First-principles data

r2SCAN meta-GGA predicts that trigonal CuRh2 [P-3m1, no. 164] has a heat of formation of 0.05 eV/atom. r2SCAN meta-GGA gives the (111) surface of RbAu3Ga2 [Pnma] a work function Φ of 3.39 eV. r2SCAN+rVV10 predicts that a (221)-oriented surface of orthorhombic TiK2TeS2 [Cmcm, no. 63] has an E_surf of 0.36 J/m². HSE06+D3 gives Sb2TeSe2 [R3m] a magnetization M of 0.00 μB per atom.